DFT results

Q: What does PET-OMAD-S+D3(BJ) (machine-learned potential) give for a sheet of Ga2TeSe (space group P-3m1) (1 layer)?
A: The formation enthalpy is -0.3 eV atom⁻¹.